crystal, space group, case, theory, remark, result
NiCo2Si6, No. 164, "neutral vacancy on the Co sublattice, 36-atom host supercell, chemical potentials taken from the elemental phases", DFT (PBEsol), doubtful, E_f 2.83 eV
PdIrGe, No. 157, "Ge-site Al (next to 3 Ir and 6 Pd), 1 out of 9", PET-MAD-S 1.6 (machine-learned potential), -, substitution energy -0.65 eV
ordered Sn0.25Ge0.75Se, No. 11, "atomically thin sheet, layer number N = 1", DFT (LDA), -, electron effective mass 0.18 m_e
disodium tellurite, No. 150, -, DFT (r2SCAN), -, calculated band-gap energy 3.37 eV
ordered Sc0.25Al0.75N, No. 156, "Al-site Pb (site 1 of 3), 1 out of 12", DFT (LDA), doubtful, total spin moment per cell 0.125 Bohr magnetons; largest atomic spin magnetic moment 0.046 Bohr magnetons
ordered GaTe0.5S0.5, -, atomically thin sheet, MS2, doubtful, EA 4.04 eV
B1 tin carbide(001), -, t_film = 9.5 Å, DFT (PBE), -, WF 4.10 eV
InGaN2, R3m, -, DFT (PBEsol), -, length of lattice vector a 3.347 angstrom; unit-cell edge length c 16.53 angstrom